First-principles data

Formula	System	Theory	Remark	Lattice constant a [Å]	Lattice parameter c [Å]
w-Al0.83Sc0.17N:Gd with Gd at 8.33% of cation sites	stress-free, one quasi-random Al36Sc8Gd4N48 cell	r²SCAN	not checked against measurements	3.251	5.062
layered hexagonal (held flat) AlN with B on 8.33% of the cation sites and Lu on 8.33% of the cation sites	stress-free, one quasi-random Al40B4Lu4N48 cell	r²SCAN	not checked against measurements	3.291	4.290